Computed values

Crystal, System, Theory, Remark, Isotropic ⁷³Ge hyperfine coupling a [MHz], Axial ⁷³Ge hyperfine coupling b (A∥ = a + 2b) [MHz]
diamond-cubic Ge, "interstitial Ti atom (Tiᵢ), at the measured lattice, charge +1, spin 3/2, about Td symmetry, nucleus: Ge with 4 Ge at 2.44 to 2.52 Å and 1 Ti at 2.88 Å, 2.88 Å from the atom with the most spin, mean of 6 alike", r²SCAN on HSE06 geometries, the isotropic part lacks core polarization, -1.04, -1.56